We ran r2SCAN+rVV10 on CsRb2Au3Bi2 intermetallic (space group P6_3/mmc, no. 194) and found that its bulk modulus is 18 GPa.

We ran r²SCAN on Zr6Co2Cu intermetallic (space group I4/mcm, no. 140) and found that its bulk modulus is 115 GPa.

When B2 BeCu is calculated with PBE, the bulk modulus is 145 GPa.

We ran r²SCAN on NNpO (space group P4/nmm, no. 129) and found that its bulk modulus is 216 GPa.

We ran PBE on the europium iridium silicide EuIrSi3 (space group I4mm, no. 107) and found that its bulk modulus is 116 GPa.

We ran r²SCAN on CmB2C2 (space group P4/mbm, no. 127) and found that its bulk modulus is 176 GPa.

We ran r²SCAN on the potassium mercury antimonide KHgSb (space group P6_3/mmc, no. 194) and found that its bulk modulus is 24 GPa.

When D019 MoRh3 (space group P63/mmc) is calculated with PBE, the bulk modulus is 273 GPa.

When H2NaO4Sb (space group P2_12_12, no. 18) is calculated with r2SCAN+rVV10, the bulk modulus is 82 GPa.

When pyrite-type PtBi2 (space group Pa-3) is calculated with r2SCAN+rVV10, the bulk modulus is 98 GPa.

We ran r²SCAN on Cl2O5Rh2Sr3 (space group I4/mmm, no. 139) and found that its bulk modulus is 81 GPa.

We ran r²SCAN on AlEu2O6Si (space group I4/mmm, no. 139) and found that its bulk modulus is 222 GPa.

We ran r²SCAN on CoNi3Zn2Al2 intermetallic (space group P4/mmm, no. 123) and found that its bulk modulus is 177 GPa.

When YAlB2O6 (space group C2/c) is calculated with r²SCAN, the bulk modulus is 225 GPa.

When ordered NaI0.25Cl0.75 (space group Cmcm, no. 63) is calculated with PBE, the bulk modulus is 16 GPa.

When Th3Cu4Sn2 intermetallic (space group P-3m1, no. 164) is calculated with r²SCAN, the bulk modulus is 90 GPa.